With r2SCAN+rVV10, we obtain for the reaction O-SiMe2(NMe2)* + HCOOH → O-SiMe2(O2CH)* + HNMe2 (co-reactant's ligand exchange; following O-H* + SiMe2(NMe2)2 → O-SiMe2(NMe2)* + HNMe2; the grafted Si is bonded to one O of the surface) on α-cristobalite SiO2(101) with 4.9 single silanols per nm² (1.63 nm² cell) a ΔE_ZPE of adsorption, prior to reaction of 0.00 eV and a ZPE contribution to the overall reaction energy, with reactants and products both at infinite separation of 0.04 eV. Calculations on the reaction SnCl2(g) → SnCl2* (addition to dangling bonds; the Sn atom bridges the two sites) at two bonded surface atoms (bare Si and bare Si) on H-terminated Si(110) except at the reaction site (A = 1.25 nm² per surface cell) with r2SCAN+rVV10 (remark: one of the step's bonds has already formed) yield a ΔE_ZPE of adsorption, prior to reaction of 0.02 eV.